We ran HSE06-D3(BJ)//r2SCAN+rVV10 on the etch step (*Si)2(*SiF)SiF → the surface without it + SiF2(g) (SiF2 leaving, with its neighbour's F; biaxially strained by +2%) on dimerized Si(100)-(2×1) with one terminal Si-F bond per dimer atom (1.23 nm² cell) (remark: its k-points omit Γ, so the gap may be too wide) and found that its computed gap of the thin slab with its surface states (before the step) is 1.84 eV, its highest occupied level of the slab (before the step, relative to vacuum) is -7.25 eV and its lowest unoccupied level of the slab (before the step, relative to vacuum) is -5.41 eV.

When a 2-atom Pd cluster on bare TiC(100) (lowest form found, unreacted with the surface) is calculated with r2SCAN+rVV10 (remark: this method missed its lab check), the binding energy per atom against isolated adatoms (positive if bound) is 0.21 eV, the energy to detach one atom as an isolated adatom is 0.43 eV and the binding energy per atom against free atoms (positive if bound) is 3.74 eV.

When the removal of one surface atom as GaCl3(g) on NH2/H-terminated GaN(10-10) (NH2 on every top Ga, H on every top N) with 4.1 HCl nm⁻² adsorbed (0.99 nm² cell) is calculated with r2SCAN+rVV10 (remark: not checked against measurements; an upper bound), the removal energy (at the easiest site found, with any ligands taken from the surface) is 5.04 eV.

When the transition state of the gas-phase protolysis NiCp2 + CH3CH2OH → Ni(CH3CH2O)Cp + CpH (triplet path) is calculated with ωB97X-D3(BJ), the magnitude of the imaginary frequency is 962 cm-1, the total Hirshfeld charge on the first reactant's atoms is 0.09 e and the net spin population on the first reactant's atoms is 1.90.